DFT results

With r2SCAN+rVV10, we obtain for the reaction N-H* + WCl5 → N-WCl4* + HCl at a full inhibitor layer of acetylacetone (enol) (bound by Hacac + NH2* → C5H7O2* + NH3; 3.4 per nm²), less one molecule per cell, on amorphous Si3N4 with 4.3 NH2 and 4.3 NH per nm² (1.16 nm² cell) (remark: not checked against measurements; from a constrained structure, not a true saddle; its edge-sharing tetrahedra may be unusually reactive; one patch of a glass that a learned potential made; the slab has a lower form; the true top may be higher) a transition-state energy relative to the separated reactants of 0.29 eV, an E_a from the adsorbed state of 2.00 eV and a TS energy on the inhibited surface relative to that on the uninhibited surface, each at its best site of 1.73 eV.
With r2SCAN on r2SCAN+rVV10 geometries, we obtain for the reaction Ta-O + H2 → Ta-H + H-O of one molecule with one Ta-O bond in vitreous Ta2O5 (for cleavage of one 1.92 Å bond selected for a low transition-state energy, where the attacked Ta has 5 O neighbors and the departing O has 2 Ta neighbors, with an Ta–O–Ta angle of 132°) (remark: barely checked against measurements; a learned potential made the glass; probably about 0.2 eV too low, to judge by coupled cluster on molecules; the search is unsure in glasses with a metal; reducing the cations instead may be far more favourable; the attacked bond doesn't fully break) an E(TS) − E(free molecule) − E(empty glass) of 1.13 eV and an E_a (from the molecule's lowest state next to the bond) of 0.89 eV.
With HSE06-D3(BJ)//r2SCAN+rVV10, we obtain for the reaction [C4H10N]* + HfCl4 → Cl* + [C4H10N]HfCl3 at a full inhibitor layer of butylamine (bound by BuNH2 + OH* → C4H10N* + H2O; 4.2 per nm²) on OH-terminated amorphous HfO2 (6.7 OH nm⁻²) (1.19 nm² of surface per supercell) (remark: not checked against measurements; one patch of a glass that a learned potential made) a transition-state energy relative to the separated reactants of -0.10 eV, an E_a from the adsorbed state of 0.82 eV, a final-state energy with products adsorbed, relative to reactants at infinite separation of -0.47 eV and a ΔE_r for non-interacting reactants going to non-interacting products of 0.25 eV.
With r2SCAN+rVV10, we obtain for the reaction RuCpEt(CO)2 → Ru(C5H5)Et(CO)* + CO* (RuCpEt(CO)2 = dicarbonyl(cyclopentadienyl)(ethyl)ruthenium) at a full inhibitor layer of (dimethylamino)trimethylsilane (bound by SiMe3(NMe2) → SiC5H14N* + ½ H2; 1.9 per nm²), less one molecule per cell, on clean Ru(0001) surface (1.57 nm² of surface per supercell) (remark: not checked against measurements) a transition-state energy relative to the separated reactants of -2.79 eV, an E_a from the adsorbed state of 0.48 eV, a TS energy on the inhibited surface relative to that on the uninhibited surface, each at its best site of 0.38 eV and a final-state energy with products adsorbed, relative to reactants at infinite separation of -3.38 eV.
With optB88-vdW//r2SCAN+rVV10, we obtain for the reaction [C6H4N3]* + HfCp(NMe2)3 → NMe2* + [C6H4N3]Hf(C5H5)(NMe2)2 (HfCp(NMe2)3 = (cyclopentadienyl)tris(dimethylamido)hafnium) at a full inhibitor layer of benzotriazole (bound by benzotriazole + OH* → C6H4N3* + H2O; 2.1 per nm²), less one molecule per cell, on OH-terminated amorphous SiO2 (4.1 OH nm⁻²) (1.45 nm² of surface per supercell) (remark: not checked against measurements; an unconfirmed saddle; one patch of a glass that a learned potential made; the reference layer relaxed to a lower form; the slab has a lower form) a transition-state energy relative to the separated reactants of -0.41 eV and an E_a from the adsorbed state of 0.85 eV.
Calculations on the reaction Mo(MeCp)(CO)2(NO) → Mo(MeCp)(CO)(NO)* + CO* (Mo(MeCp)(CO)2(NO) = dicarbonyl(methylcyclopentadienyl)(nitrosyl)molybdenum) at a full inhibitor layer of (dimethylamino)trimethylsilane (bound by SiMe3(NMe2) → SiC5H14N* + ½ H2; 2.0 per nm²) on clean W(110) surface (1.48 nm² of surface per supercell) with optB88-vdW//r2SCAN+rVV10 (remark: not checked against measurements; from a constrained structure, not a true saddle; the inhibitors move aside, over an unknown barrier; the top may be a constrained point on the way into the layer) yield a transition-state energy relative to the separated reactants of -0.04 eV and a TS energy on the inhibited surface relative to that on the uninhibited surface, each at its best site of 5.53 eV.
Calculations on the reaction WF6 → WF5* + F* at a full inhibitor layer of aniline (bound by aniline + OH* → C6H6N* + H2O; 4.5 per nm²), less one molecule per cell, on OH-terminated amorphous Al2O3 (7.2 OH nm⁻²) (1.11 nm² of surface per supercell) with HSE06-D3(BJ)//r2SCAN+rVV10 (remark: not checked against measurements; an unconfirmed saddle; its electronic state is in doubt; one patch of a glass that a learned potential made; the slab has a lower form) yield a transition-state energy relative to the separated reactants of 1.08 eV, an E_a from the adsorbed state of 1.82 eV and a TS energy on the inhibited surface relative to that on the uninhibited surface, each at its best site of 2.58 eV.
With optB88-vdW//r2SCAN+rVV10, we obtain for the reaction Mo(PhEt)2 → Mo(PhEt)* + PhEt* (Mo(PhEt)2 = bis(ethylbenzene)molybdenum) at a full inhibitor layer of pyridine (bound by pyridine → C5H4N* + ½ H2; 4.5 per nm²) on bare TiN(100) (1.78 nm² cell) (remark: not checked against measurements; a structure isn't fully relaxed; from a constrained structure, not a true saddle) a transition-state energy relative to the separated reactants of 7.76 eV and a TS energy on the inhibited surface relative to that on the uninhibited surface, each at its best site of 7.92 eV.